Within HSE06, Pd substituting for C in 3C-SiC (#216) is found to have a highest stable charge q of 2 e and a lowest stable charge state q of 0.00 e.
Ge substituting for Dy in cubic Dy$_2$O$_3$ (on the 8a site with 6 O neighbours at a mean 2.28 Å) was studied in HSE06 (remark: this method missed its lab check), where its highest stable charge q equals 1 e and its lowest stable charge state q equals -1 e.
Cd on Al's site in zinc-blende AlAs (F-43m) was studied in r2SCAN with HSE06 band edges (remark: a further charge may be stable; this method missed its lab check), where its highest stable charge q equals 0.00 e and its lowest stable charge state q equals -1 e.
Within r2SCAN with HSE06 band edges, an interstitial Ru atom in Cu$_2$O (#224) (remark: a lower state may be missing; the guest may have taken a host atom's site; a further charge may be stable) is found to have a highest stable charge q of 1 e.